Calculated properties

According to HSE06+SOC, electrons in Ba3Mo2O9 (R-3c) has a Seebeck coefficient at 900 K (doping 1e+18 per cm³) of -804 μV/K, a Seebeck coefficient at 900 K (doping 1e+19 per cm³) of -605 μV/K, a Seebeck coefficient at 900 K (doping 1e+20 per cm³) of -407 μV/K and a Seebeck coefficient at 900 K (doping 1e+21 per cm³) of -209 μV/K. According to HSE06+SOC, free carriers (electrons) in AgGaAl4S8 (No. 111) has a Seebeck coefficient at 900 K (doping 1e+18 per cm³) of -683 μV/K, a Seebeck coefficient at 900 K (doping 1e+19 per cm³) of -486 μV/K, a Seebeck coefficient at 900 K (doping 1e+20 per cm³) of -299 μV/K and a Seebeck coefficient at 900 K (doping 1e+21 per cm³) of -141 μV/K. According to HSE06+SOC, valence-band holes in elpasolite Cs2AgSbCl6 has a Seebeck coefficient at 900 K (doping 1e+18 per cm³) of 656 μV/K, a Seebeck coefficient at 900 K (doping 1e+19 per cm³) of 458 μV/K, a Seebeck coefficient at 900 K (doping 1e+20 per cm³) of 263 μV/K and a Seebeck coefficient at 900 K (doping 1e+21 per cm³) of 80 μV/K. At the HSE06+SOC level, valence-band holes in ScNbS4 (No. 12) shows a Seebeck coefficient at 900 K (doping 1e+18 per cm³) of -28 μV/K, a Seebeck coefficient at 900 K (doping 1e+19 per cm³) of 53 μV/K, a Seebeck coefficient at 900 K (doping 1e+20 per cm³) of 257 μV/K and a Seebeck coefficient at 900 K (doping 1e+21 per cm³) of 122 μV/K. At the HSE06+SOC level, valence-band holes in BaCaMgAsP (No. 36) shows a Seebeck coefficient at 900 K (doping 1e+18 per cm³) of 606 μV/K, a Seebeck coefficient at 900 K (doping 1e+19 per cm³) of 410 μV/K, a Seebeck coefficient at 900 K (doping 1e+20 per cm³) of 223 μV/K and a Seebeck coefficient at 900 K (doping 1e+21 per cm³) of 85 μV/K. At the r2SCAN+SOC level, holes in Ba2Ca2BiAsO (I4mm) (remark: The undoped crystal's own electrons and holes change the coefficient by 10 μV/K or more up to 10¹⁹ per cm³ at 600 K and up to 10¹⁹ at 900 K, and the second set's often at heavier doping and lower temperature too. Those values hang on the gap, and on giving electrons and holes the same relaxation time. r2SCAN usually makes a gap too narrow. HSE06 gives these bands a gap of 0.39 eV) shows a Seebeck coefficient at 900 K (doping 1e+18 per cm³) of 11 μV/K, a Seebeck coefficient at 900 K (doping 1e+19 per cm³) of 145 μV/K and a Seebeck coefficient at 900 K (doping 1e+20 per cm³) of 139 μV/K. According to r2SCAN+SOC, free carriers (electrons) in Ca3Ga2N4 (No. 15) has a Seebeck coefficient at 900 K (doping 1e+18 per cm³) of -495 μV/K, a Seebeck coefficient at 900 K (doping 1e+19 per cm³) of -302 μV/K, a Seebeck coefficient at 900 K (doping 1e+20 per cm³) of -148 μV/K and a Seebeck coefficient at 900 K (doping 1e+21 per cm³) of -91 μV/K. At the r2SCAN+SOC level, electrons in Ag2HgSnTe2S2 (C2) (remark: The undoped crystal's own electrons and holes change the coefficient by 10 μV/K or more up to 10¹⁸ per cm³ at 600 K and up to 10¹⁹ at 900 K, and the second set's often at heavier doping and lower temperature too. Those values hang on the gap, and on giving electrons and holes the same relaxation time. r2SCAN usually makes a gap too narrow. HSE06 gives these bands a gap of 0.58 eV) shows a Seebeck coefficient at 900 K (doping 1e+18 per cm³) of -109 μV/K, a Seebeck coefficient at 900 K (doping 1e+19 per cm³) of -139 μV/K and a Seebeck coefficient at 900 K (doping 1e+20 per cm³) of -122 μV/K. According to HSE06+SOC, free carriers (electrons) in BaCa(SO4)2 (No. 164) has a Seebeck coefficient at 900 K (doping 1e+18 per cm³) of -580 μV/K, a Seebeck coefficient at 900 K (doping 1e+19 per cm³) of -382 μV/K, a Seebeck coefficient at 900 K (doping 1e+20 per cm³) of -194 μV/K and a Seebeck coefficient at 900 K (doping 1e+21 per cm³) of -56 μV/K. According to r2SCAN+SOC, holes in Ba5Bi2O2 (P4/mmm) (remark: The undoped crystal's own electrons and holes change the coefficient by 10 μV/K or more up to 10¹⁸ per cm³ at 300 K, up to 10¹⁹ at 600 K and up to 10¹⁹ at 900 K, and the second set's often at heavier doping and lower temperature too. Those values hang on the gap, and on giving electrons and holes the same relaxation time. r2SCAN usually makes a gap too narrow. HSE06 gives these bands a gap of 0.16 eV) has a Seebeck coefficient at 900 K (doping 1e+18 per cm³) of 21 μV/K, a Seebeck coefficient at 900 K (doping 1e+19 per cm³) of 72 μV/K and a Seebeck coefficient at 900 K (doping 1e+20 per cm³) of 131 μV/K. According to r2SCAN+SOC, holes in TaN (I41md) (remark: The undoped crystal's own electrons and holes change the coefficient by 10 μV/K or more up to 10¹⁸ per cm³ at 600 K and up to 10¹⁹ at 900 K, and the second set's often at heavier doping and lower temperature too. Those values hang on the gap, and on giving electrons and holes the same relaxation time. r2SCAN usually makes a gap too narrow. HSE06 gives these bands a gap of 0.75 eV) has a Seebeck coefficient at 900 K (doping 1e+18 per cm³) of 163 μV/K, a Seebeck coefficient at 900 K (doping 1e+19 per cm³) of 281 μV/K, a Seebeck coefficient at 900 K (doping 1e+20 per cm³) of 164 μV/K and a Seebeck coefficient at 900 K (doping 1e+21 per cm³) of 104 μV/K. According to r2SCAN+SOC, valence-band holes in YGaF6 (No. 225) has a Seebeck coefficient at 900 K (doping 1e+18 per cm³) of 908 μV/K, a Seebeck coefficient at 900 K (doping 1e+19 per cm³) of 710 μV/K, a Seebeck coefficient at 900 K (doping 1e+20 per cm³) of 512 μV/K and a Seebeck coefficient at 900 K (doping 1e+21 per cm³) of 313 μV/K. At the r2SCAN+SOC level, holes in CsPbF3 (R3c) shows a Seebeck coefficient at 900 K (doping 1e+18 per cm³) of 602 μV/K, a Seebeck coefficient at 900 K (doping 1e+19 per cm³) of 404 μV/K, a Seebeck coefficient at 900 K (doping 1e+20 per cm³) of 216 μV/K and a Seebeck coefficient at 900 K (doping 1e+21 per cm³) of 90 μV/K. According to HSE06+SOC, holes in Mg2Ge2As3P (C2) has a Seebeck coefficient at 900 K (doping 1e+18 per cm³) of 648 μV/K, a Seebeck coefficient at 900 K (doping 1e+19 per cm³) of 452 μV/K, a Seebeck coefficient at 900 K (doping 1e+20 per cm³) of 270 μV/K and a Seebeck coefficient at 900 K (doping 1e+21 per cm³) of 125 μV/K. At the HSE06+SOC level, valence-band holes in Ba4ZrO6 (No. 167) shows a Seebeck coefficient at 900 K (doping 1e+18 per cm³) of 754 μV/K, a Seebeck coefficient at 900 K (doping 1e+19 per cm³) of 556 μV/K, a Seebeck coefficient at 900 K (doping 1e+20 per cm³) of 360 μV/K and a Seebeck coefficient at 900 K (doping 1e+21 per cm³) of 180 μV/K. At the r2SCAN+SOC level, free carriers (electrons) in Rb2B12H12 (No. 202) shows a Seebeck coefficient at 900 K (doping 1e+18 per cm³) of -562 μV/K, a Seebeck coefficient at 900 K (doping 1e+19 per cm³) of -365 μV/K and a Seebeck coefficient at 900 K (doping 1e+20 per cm³) of -178 μV/K. At the r2SCAN+SOC level, free carriers (electrons) in Ba2Ca2P2O (No. 139) (remark: The undoped crystal's own electrons and holes change the coefficient by 10 μV/K or more up to 10¹⁸ per cm³ at 900 K, and the second set's often at heavier doping and lower temperature too. Those values hang on the gap, and on giving electrons and holes the same relaxation time. r2SCAN usually makes a gap too narrow. HSE06 gives these bands a gap of 1.09 eV) shows a Seebeck coefficient at 900 K (doping 1e+18 per cm³) of -408 μV/K, a Seebeck coefficient at 900 K (doping 1e+19 per cm³) of -319 μV/K and a Seebeck coefficient at 900 K (doping 1e+20 per cm³) of -147 μV/K. According to r2SCAN+SOC, electrons in AgAuF4 (I4/mcm) (remark: The undoped crystal's own electrons and holes change the coefficient by 10 μV/K or more up to 10¹⁸ per cm³ at 900 K, and the second set's often at heavier doping and lower temperature too. Those values hang on the gap, and on giving electrons and holes the same relaxation time. r2SCAN usually makes a gap too narrow. HSE06 gives these bands a gap of 2.66 eV) has a Seebeck coefficient at 900 K (doping 1e+18 per cm³) of -662 μV/K, a Seebeck coefficient at 900 K (doping 1e+19 per cm³) of -594 μV/K, a Seebeck coefficient at 900 K (doping 1e+20 per cm³) of -399 μV/K and a Seebeck coefficient at 900 K (doping 1e+21 per cm³) of -207 μV/K. At the r2SCAN+SOC level, valence-band holes in cristobalite-type PON (No. 24) shows a Seebeck coefficient at 900 K (doping 1e+18 per cm³) of 751 μV/K, a Seebeck coefficient at 900 K (doping 1e+19 per cm³) of 553 μV/K, a Seebeck coefficient at 900 K (doping 1e+20 per cm³) of 356 μV/K and a Seebeck coefficient at 900 K (doping 1e+21 per cm³) of 176 μV/K. At the HSE06+SOC level, free carriers (electrons) in Ag2ZnSiS4 (No. 31) shows a Seebeck coefficient at 900 K (doping 1e+18 per cm³) of -454 μV/K, a Seebeck coefficient at 900 K (doping 1e+19 per cm³) of -260 μV/K and a Seebeck coefficient at 900 K (doping 1e+20 per cm³) of -101 μV/K. At the HSE06+SOC level, valence-band holes in C11H16N2O6Zn (No. 1) shows a Seebeck coefficient at 900 K (doping 1e+18 per cm³) of 789 μV/K, a Seebeck coefficient at 900 K (doping 1e+19 per cm³) of 590 μV/K, a Seebeck coefficient at 900 K (doping 1e+20 per cm³) of 392 μV/K and a Seebeck coefficient at 900 K (doping 1e+21 per cm³) of 195 μV/K. According to HSE06+SOC, free carriers (electrons) in In7GaO12 (No. 15) has a Seebeck coefficient at 900 K (doping 1e+18 per cm³) of -446 μV/K, a Seebeck coefficient at 900 K (doping 1e+19 per cm³) of -253 μV/K and a Seebeck coefficient at 900 K (doping 1e+20 per cm³) of -94 μV/K. According to HSE06+SOC, holes in MgMo2O7 (P21/c) (remark: The holes are so heavy that they may hop rather than move in bands, which the calculation assumes) has a Seebeck coefficient at 900 K (doping 1e+18 per cm³) of 863 μV/K, a Seebeck coefficient at 900 K (doping 1e+19 per cm³) of 665 μV/K, a Seebeck coefficient at 900 K (doping 1e+20 per cm³) of 466 μV/K and a Seebeck coefficient at 900 K (doping 1e+21 per cm³) of 268 μV/K. According to r2SCAN+SOC, electrons in DyCuOSe (P4/nmm) has a Seebeck coefficient at 900 K (doping 1e+18 per cm³) of -483 μV/K, a Seebeck coefficient at 900 K (doping 1e+19 per cm³) of -290 μV/K and a Seebeck coefficient at 900 K (doping 1e+20 per cm³) of -135 μV/K.